{"formula": "w-InN", "case": "substitutional scandium on the indium site (Sc(In))", "xc": "r2SCAN meta-GGA", "nearest-neighbour Sc–N distance, charge state 0 [Å]": 2.11, "off-center displacement of Sc (charge state 0) [Å]": 0.02}